Calculated properties

At the DFT-r2SCAN level, YPd₄CuZn₂ (space group #166) shows a Re(ε) at 633 nm of -6.8 and an ε″(633 nm) of 15. According to DFT-r2SCAN, Ca₂Pt₃CuAs₄ (space group #115) has a Re(ε) at 633 nm of -4.8 and an ε″(633 nm) of 8.5. At the DFT-r2SCAN level, RuGa (space group #12) shows a Re(ε) at 633 nm of -0.43 and an ε″(633 nm) of 27. At the DFT-r2SCAN level, YCo₃Cu₂ (space group #191) shows a Re(ε) at 633 nm of -2.0 and an ε″(633 nm) of 26.